According to r²SCAN, the (010) surface of Sr4CoNbO8 (Cmmm) (no spin) has a specific surface energy of 0.75 J m⁻².
At the r²SCAN level, a (0001) slab of MgMnO3 (R-3) shows an E_vac − E_VBM of 5.60 eV.